{"formula": "MnZn", "sg": "#123", "case": "in the unit cell of MnAl", "xc": "LDA", "computed band-gap energy [eV]": 0.0}
{"formula": "rhombohedral perovskite LAO", "xc": "HSE06", "computed band-gap energy [eV]": 5.5, "experiment": "band gap = 5.6 eV (perovskite)"}
{"formula": "Sc2ZrNiCu2Ga3", "sg": "Imm2", "xc": "HISS", "computed band-gap energy [eV]": 0.0}
{"formula": "HfMg2Pb", "sg": "#123", "case": "shear strain of +6.75% between the [100] and [001] directions", "xc": "MS2", "computed band-gap energy [eV]": 0.0}
{"formula": "Al3Co2Fe2Si", "sg": "#123", "case": "P4/mmm configuration, 8% heteroatomic pairs", "xc": "r2SCAN", "remark": "doubtful", "computed band-gap energy [eV]": 0.0}
{"formula": "H6LaNaRu", "sg": "#216", "xc": "SCAN+rVV10", "computed band-gap energy [eV]": 2.8}
{"formula": "C3Ge4Si", "sg": "#121", "case": "+4.5% equibiaxial strain in (100), other strain components zero", "xc": "HSEsol", "computed band-gap energy [eV]": 0.8}
{"formula": "Pb5S2SeTe2", "sg": "#107", "xc": "HSE06", "computed band-gap energy [eV]": 0.9}
{"formula": "Al2SSe2", "sg": "#9", "case": "-0.5% [001] uniaxial strain", "xc": "LDA", "computed band-gap energy [eV]": 2.6}
{"formula": "As2BaO8Ti", "sg": "#147", "case": "under biaxial strain of +3% in the (0001) plane", "xc": "HSE06", "computed band-gap energy [eV]": 4.5}
{"formula": "Sr2BiI", "sg": "R-3m", "xc": "RS-DDH", "computed band-gap energy [eV]": 1.8}
{"formula": "HfN2VZr", "sg": "#8", "case": "in the unit cell of HfZrTiN2", "xc": "AM05", "computed band-gap energy [eV]": 0.0}
{"formula": "Br2Cl2In2Pb", "sg": "#12", "case": "+2.4% equibiaxial strain in (001), other strain components zero", "xc": "HSE06", "computed band-gap energy [eV]": 2.4}
{"formula": "HgSe3Te3Zn5", "sg": "#156", "xc": "LDA", "remark": "doubtful: the gap is so narrow that the bands may be crossed or inverted", "computed band-gap energy [eV]": 0.1}
{"formula": "InPtU", "sg": "#189", "case": "under biaxial strain of +4.5% in the (10-10) plane", "xc": "HSE06", "computed band-gap energy [eV]": 0.0}
{"formula": "Hf3SnC4", "sg": "Pm", "case": "on the lattice of Ge3SnC4", "xc": "HSE06", "computed band-gap energy [eV]": 0.0}